First-principles data

PBEsol run on Fr2SnI4 (francium tin iodide) (I4/mmm, #139) finished: harmonic mean of the directional hole effective masses = 0.115 m_e, Hill-averaged shear modulus G_H = 4.90 GPa, polycrystalline Young's modulus (Hill) = 13.08 GPa, second-order elastic constant C11 = 33.23 GPa, second-order elastic constant C12 = 2.09 GPa
HSE03 run on Ta4MoCr intermetallic (P4/mmm, #123), (1 1 0) facet, 4.5 Å thick film finished: vacuum work function = 4.61 eV
HSE12s run on AuAsTe4 (0 1 0) (C2/m, #12), 6.3 Å thick film finished: theoretical minimum direct band gap = 0.220 eV
TASK run on RbAgSiF6 (P312), neutral F interstitial, 27-atom cell finished: net μ_spin per cell = 1 μ_B, maximum site-projected spin moment = 0.339 μ_B
vdW-DF3-opt2 run on Zr2Pt2AlBi intermetallic (I-42d, #122), (1 1 0) facet, 8.9 Å thick film (remark: doubtful: it includes the strain energy of another functional's geometry) finished: specific surface energy = 1.77 J/m²
r2SCAN run on Ga2Al4AsSb5 (C2, #5), substitutional Te impurity at the Sb site (Te_Sb) (site 2 of 5), 1-in-15 replacement (remark: doubtful) finished: ΔE_sub = 0.29 eV
PBEsol run on Ni3C (R-3c), N substituting for C, 1 in 8 finished: ΔE_sub = -0.24 eV
r2SCAN run on Ca3Ag2 intermetallic (P4/mbm, #127), (1 0 0) facet, 16.0 Å thick film (remark: doubtful) finished: density of states N(E) averaged over approximately E_F ± 0.2 eV = 0.665 states/eV per atom